{"formula": "Pt4IrCeSi", "sg": "#123", "xc": "r2SCAN", "magnetic moment [μB per atom]": 0.00}